At the DD-PBE0 on HSE06 geometries level, F on O's site next to Fe on Ga's site in β-Ga2O3 in C2/m (charge 0, spin 2, on the O site with 3 Ga at a mean 1.91 Å and the Ga site with 6 O at a mean 2.00 Å, about C1 symmetry, nucleus: Fe with 5 O at 1.98 to 2.19 Å and 1 F at 2.26 Å, part of the defect and with the most spin) (remark: transition-metal guests' couplings missed their lab check; the orbital term is left out, and may be large) shows an A_iso(⁵⁷Fe) of -19.7 MHz and an iron-57 axial hyperfine constant (A∥ − A_iso)/2 of 5.91 MHz.

At the r²SCAN on rescaled RPBE geometries level, Cl trapped at a vacancy in Fe in Im-3m (ferromagnetic, vacancies in equilibrium, under 1 bar each of HCl and H2, if no compound forms) (remark: not checked against measurements; this functional tends to overestimate metals' moments) shows a log₁₀ ceq (dissolved Cl atoms per host atom, T = 100 °C) of -37.4, a log₁₀ ceq (dissolved Cl atoms per host atom, T = 400 °C) of -22.0 and a log₁₀ ceq (dissolved Cl atoms per host atom, T = 800 °C) of -14.8.

At the DD-PBE0 on HSE06 geometries level, a Cu-for-Ga substitution in zinc-blende gallium phosphide in F4̄3m (charge -1, spin 1/2, about C1 symmetry, nucleus: Cu with 4 P at 2.29 to 2.30 Å, part of the defect and with the most spin) (remark: transition-metal guests' couplings missed their lab check; much of the isotropic part may be the PAW potential's error; the orbital term is left out, and may be large) shows a ⁶³Cu isotropic hyperfine constant of -82.4 MHz.

At the CCSD(T)//ωB97X-D3(BJ) level, the gas-phase dissociative electron attachment e⁻ + SeH(NHtBu) → Se(NHtBu) + H⁻ (remark: not checked against measurements) shows a 0 K thermochemical threshold energy of 2.04 eV.

According to r²SCAN, a Ga atom (bonded to 4 O; 3.35 Å from the defect) at interstitial H (charge -1; as H on metal; nearest metals Ga at 1.5 Å, Ga at 2.7 Å, Ga at 2.9 Å, In at 3.2 Å and Ga at 3.3 Å) in amorphous In-Ga oxide (In:Ga = 1:5) (remark: such values missed their lab check; a learned potential made the glass; usually not the lowest form at this charge; includes a lasting rearrangement of the glass) has a ⁷¹Ga NMR quadrupolar coupling parameter C_Q of 33.7 MHz and an electric field gradient asymmetry parameter of 0.30.

At the r²SCAN level, a Hf-for-Mo substitution in orthorhombic molybdenum mononitride (MoN) in Pnma shows a net Bader charge of hafnium of 2.07 e, a local magnetic moment on Hf of 0 μ_B, a trace of the relaxation volume tensor of 2.8 Å^3, a d_min(Hf-N) of 2.18 Å and a d_min(Hf-Mo) of 2.77 Å.

At the HSE06 on r²SCAN geometries level, amorphous MgSiO₃ with one added Mo atom (mean over cells' lowest sites) (remark: not checked against measurements; a learned potential made the glass) shows a (4+/3+) level relative to the valence band maximum of 1.18 eV, a (3+/2+) level relative to the valence band maximum of 3.13 eV, a (2+/+) level relative to the valence band maximum of 3.14 eV and a (+/0) level relative to the valence band maximum of 4.10 eV.

According to BEEF-vdW on rev-vdW-DF2 geometries, an ordered monolayer of the phosphonic acid C8H19O3P (R-PO(OH)2 → RPO3H* + ½ H2, R = octyl) on bare WC(0001), ending in W (3.9 molecules per nm², 2 per cell) (remark: not checked against measurements) has an energy change per molecule on reaction of the gas with the uncoated surface (negative if energy is released) of -2.73 eV and a Φ_bare of 5.11 eV.

At the r²SCAN ΔSCF on r²SCAN+rVV10 geometries level, a surface Zr atom (bonded to 6 O, and to O of the adsorbate; 1.1 Å below the adsorbate-free surface's top heavy atom) beside reacted acetylacetone (enol) (split into C5H7O2 (on Zr) and H (on O)) on hydroxylated m-ZrO₂(001) slab with 7.5 bridge-bonded OH per nm² of surface (coverage 0.93 per nm²) (remark: its lab check passed, but had no case like this; other products may be lower; less sure for a transition metal in a compound) shows a Zr 3d5/2 chemical shift referenced to the substrate's own Zr 3d5/2 line of 0.31 eV, an initial-state component of the Zr 3d5/2 binding energy shift with respect to the substrate line of 0.20 eV and a Zr 3d5/2 final-state shift vs. the substrate line of 0.11 eV.

At the HSE06 on r²SCAN geometries level, an O atom (bonded to 2 In and 1 Zn; 3.59 Å from the defect) at an O vacancy holding two H (charge +2; as one H on metal and a hydroxyl; the missing O was bonded to 2 In and 2 Zn; nearest metals In at 1.9 Å, Zn at 2.1 Å, Zn at 2.2 Å, In at 2.6 Å and Zn at 3.7 Å) in amorphous oxide with a metal composition of In:Ga:Zn = 5:1:3 (remark: such values missed their lab check; a learned potential made the glass) shows a ¹⁷O C_Q of 4.85 MHz.

According to HSE06 ΔSCF on r²SCAN+rVV10 geometries, a C atom (in C7H6O; bonded to H and 2 C; one of 5 alike) of reacted benzaldehyde (inserted into a surface Si-O bond) on am-SiO₂ with a surface OH concentration of 4.1 per nm² (coverage 0.69 per nm²) (remark: not checked against measurements; one small patch, and a learned potential made the glass; the surface is metastable, as it has a lower form; other products may be lower) has a core-level C 1s binding-energy shift (relative to C bonded to H and 2 C in gaseous benzaldehyde, a mean over 5 such atoms) of -0.55 eV.

At the r²SCAN level, Sn-doped polar orthorhombic HfO₂ (Pca2₁) with Sn on 6.25% of cation sites ((111) film at +2% biaxial strain, one quasi-random Hf30Sn2O64 cell, uniform polarization reversal with the polar and spacer layers swapping roles) (remark: the same calculation in r2SCAN+rVV10 missed its lab check; real films switch at far lower fields) shows an intrinsic coercive field from the maximum slope of the switching path, forward of 7.8 MV/cm and an intrinsic coercive field for backward switching, from the steepest slope of the energy path of 7.8 MV/cm.